Calculated properties

At the rev-vdW-DF2 level, MoN(PF3)2* on the Mo/N-terminated β-Mo2N(001) surface shows a d_Mo–N of the adsorbed species of 1.91 Å.